First-principles data

B2GP-PLYP-D3(BJ)//ωB97X-D3(BJ) run on gas-phase ion-pair formation e⁻ + Ni(EtCp)H → NiH⁺ + EtCp⁻ + e⁻ (remark: not checked against measurements) finished: thermochemical threshold at 0 K = 9.50 eV
ωB97M-V//ωB97X-D3(BJ) run on capture of a free electron by vapor-phase MoCl2(CO)2 with dissociation to MoCl2(CO)⁻ + CO (remark: not checked against measurements) finished: thermochemical threshold at 0 K = -0.84 eV
r²SCAN on r²SCAN+rVV10 geometries run on (0001)-oriented β-Si3N4 with surface concentrations of 6.0 × 10¹⁴ NH2/cm² and 6.0 × 10¹⁴ NH/cm², adsorbed product of the step N-HfCl(NH2)2* + NH3 → N-Hf(NH2)3* + HCl (earlier: HfCl4 binds at N-H and loses Cl as HCl, then NH3 replaces the grafted group's Cl with NH2, releasing HCl (twice)), adsorbed at an areal density of 0.67/nm² (remark: the product may have lower forms) finished: ΔE_vac (adsorbate-covered minus adsorbate-free surface) = 0.30 eV
r2SCAN run on fluorite-type CoSi2 (Fm-3m), Pd on Co's site (remark: not checked against measurements) finished: diagonal component of the isotropic elastic dipole tensor, P_11 = P_22 = P_33 (positive for lattice expansion) = 10.2 eV
ωB97M-V/SMD//B3LYP-D4 run on the aqueous reaction H2O2 + InCl2(NH2)(H2O) → InCl2(ONH2)(H2O) + H2O, undissociated molecules at 1 mol/L in pure water, no explicit solvent (remark: checked against only a few measurements) finished: G(products) − G(reactants) at 25 °C = -68.0 kJ mol⁻¹, reaction energy (electronic, no ZPE or thermal corrections) = -90.6 kJ mol⁻¹
ωB97X-D3(BJ) run on gaseous SeBr2⁺, doublet, cation of: selenium dibromide finished: harmonic vibrational frequency of mode 1 of 3 (ascending order) = 122 cm⁻¹, harmonic vibrational frequency of mode 2 of 3 (ascending order) = 358 cm⁻¹, harmonic vibrational frequency of mode 3 of 3 (ascending order) = 365 cm⁻¹
PBE0-D3(BJ) run on gaseous AsCl2(OH) finished: R(As-Cl), central atom-ligand = 2.186 angstrom, R(As-O), central atom-ligand = 1.752 angstrom, intrinsic atomic orbital (IAO) charge of the central As atom = 1.00 e, Q_Bader of the central As = 1.56 e
r2SCAN run on monoclinic HfO2 (P21/c), La on Hf's site next to interstitial H, net spin 1 μB at charge -1 and 0 μB at charge -2, in a metastable form at charge -1 (remark: one charge is never the lowest (negative U); such barriers missed their lab check, and real ones can be far lower) finished: E_b,n (classical, CC diagram, q = -1 before capture) = 0.12 eV, non-radiative electron-capture barrier by Marcus theory, starting from charge state -1 = 0.19 eV